{"compound": "Si7C2Ge5", "space_group": "C2", "system": "Sn-for-Si substitution (SnSi) (site 4 of 4), 1 in 21", "method": "DFT (r2SCAN)", "substitution energy [eV]": 0.57}
{"compound": "Zr2Ni2Si3", "space_group": "P21/m", "system": "Ti substituting for Zr (9-fold site), 1 in 8", "method": "r2SCAN+SOC", "substitution energy [eV]": 0.99}
{"compound": "MgPt2In", "space_group": "P4/mmm", "system": "Hg-for-In substitution (HgIn), 1 in 8", "method": "DFT (r2SCAN)", "substitution energy [eV]": 0.74}
{"compound": "SnSi4C5", "space_group": "Cm", "system": "Al-for-Si substitution (AlSi) (site 1 of 4), 1 in 12", "method": "WC", "remark": "doubtful: it includes the strain energy of another functional's geometry", "substitution energy [eV]": 1.35}
{"compound": "Hf3ZrSe5Te3", "space_group": "P1", "system": "Ti-for-Hf substitution (TiHf) (next to 4 Se and 2 Te), 1 in 6", "method": "vdW-DF3-opt1", "substitution energy [eV]": 0.61}
{"compound": "InSn3", "space_group": "I4/mmm", "system": "Cd-for-In substitution (CdIn), 1 in 9", "method": "MS-PBEl", "remark": "doubtful: it includes the strain energy of another functional's geometry", "substitution energy [eV]": 0.19}
{"compound": "Tl2GeF6 (thallium hexafluorogermanate)", "space_group": "Fm-3m", "system": "Cl-for-F substitution (ClF), 1 in 24", "method": "LAK", "remark": "doubtful: it includes the strain energy of another functional's geometry", "substitution energy [eV]": 2.19}
{"compound": "TaNbW2", "space_group": "F-43m", "system": "Zr-for-Nb substitution (ZrNb), 1 in 8", "method": "r2SCAN+SOC", "substitution energy [eV]": 0.75}